First-principles data

orthorhombic perovskite YInO$_{3}$, (001) face, terminated by O over 2 O and Y, from the bulk band edges
functional: r2SCAN meta-GGA
EA: 2.36 eV